Simulation summary

Zn5CdO6 (R32) by OFR2 -> V/N 12 A^3/atom
Ag$_{4}$PdNi (Pmmm, no. 47) by r²SCAN -> density 10.55 g/cm^3, mean nearest-neighbor separation 2.755 Å, cell length a 2.820 Å, cell length b 3.920 Å, unit cell dimension c 8.495 Å, Ni-site bond length averaged over the 12 nearest neighbours 2.777 Å
Zn$_{4}$W$_{2}$Ti$_{3}$Sc$_{3}$ (I4/mmm, no. 139) by GGA-PBEsol -> net magnetic moment μ 0.1 μB per atom
CdAs$_{2}$ (I4$_{1}$22, no. 98), +1.6% uniaxial strain along [001] by PET-OMAD-S (machine-learned potential) -> softest optical mode frequency at q = 0 (negative if unstable) 47.30 cm⁻¹
Mg2Cd3S4Se (Imm2) by GGA-PBEsol -> softest optical mode frequency at q = 0 (negative if unstable) 38.65 cm⁻¹, ε$_{∞}$ (isotropic average) 5.483, directionally averaged long-wavelength refractive index 2.341
Sb$_{2}$O$_{3}$ (P$\bar{4}$2$_{1}$c, no. 114) by GGA-PBEsol -> static dielectric constant ε$_{0}$ 25; vs lab value: Sb2O3 (phase not stated): static permittivity = 12.8 (298 K, at 1.5-2 kHz)
Sc$_{2}$Te$_{3}$ (R$\bar{3}$c, no. 167) by LDA -> computed bandgap energy 0.3 eV
Ga2Al2As3Sb (C2), -3% biaxial strain in the (001) plane by HSE -> softest optical mode frequency at q = 0 (negative if unstable) 75.94 cm⁻¹